[PBE+SOC] LiBr, ultrathin sheet: theoretical E_gap = 5.31 eV
[r²SCAN] trigonal TaNbSi₂C₄ (P3m1), P3m1 order with 30% unlike pairs (remark: doubtful: it includes the strain energy of another functional's geometry): E_f = -0.04 eV/atom